First-principles data

Crystal & Space group & Case & Theory & Result & expt. \\
\hline
InZr4N5 & R-3m & - & r²SCAN & shear elastic modulus 90 GPa; tensile modulus 223 GPa & - \\
La₃RuPt₂In₃ & P6̄2m, no. 189 & - & LDA & shear elastic modulus 29 GPa; tensile modulus 80 GPa & - \\
AgBiCu₂₃As₇S₃₂ & P4̄2m, no. 111 & - & r2SCANh & calculated density 4.67 g/cc; E_hull (compound itself excluded from the hull) 16 meV/atom & - \\
BaSrO2 & R-3m & (10-14) surface & r²SCAN & surface formation energy 0.5 J/m2 & - \\
BiNb₂S₄(0001) & R3̄m, no. 166 & - & optB88-vdW & work function φ 6.1 eV & - \\
monoclinic Dy₂O₃ & - & - & r²SCAN & calculated density 9.06 g/cc; E_hull (compound itself excluded from the hull) 27 meV/atom & Dy2O3 (bcc, Ia-3): density = 8.15 g/cm³ \\
In17RuMo2SbO36 & P1 & - & r²SCAN & net spin moment 0.0 μB/atom & - \\
(AsH₃)(H₂S)₃(As₄S₄)₄ & P1, no. 1 & neutral V(As) defect & r2SCAN+rVV10 & change in net magnetic moment per vacancy 1 Bohr magnetons & - \\
LiRhAl₂ & Fm3̄m, no. 225 & - & LDA & shear elastic modulus 67 GPa; tensile modulus 173 GPa & - \\
ScIr₃B & Pm3̄m, no. 221 & - & r²SCAN & enthalpy of formation -0.7 eV/atom & - \\
GeSi₁₉C₂₀ & Pm, no. 6 & - & r2SCAN+rVV10 & volume per atom 10 Å^3/atom & - \\
LaTh3C4 & Pm-3m & - & r2SCAN+rVV10 & enthalpy of formation -0.3 eV/atom & - \\
Ba₁₆TiOsW₆O₄₀ & P1, no. 1 & - & r²SCAN & enthalpy of formation -2.9 eV/atom & - \\
CdBe₄Te₅ & Cmc2₁, no. 36 & - & r2SCAN+rVV10 & shear elastic modulus 33 GPa; tensile modulus 83 GPa & - \\
KBa₃SiS₃ & Pban, no. 50 & - & r²SCAN & enthalpy of formation -1.8 eV/atom & - \\
Pt₂CuB & Immm, no. 71 & - & r²SCAN & volume per atom 12 Å^3/atom & - \\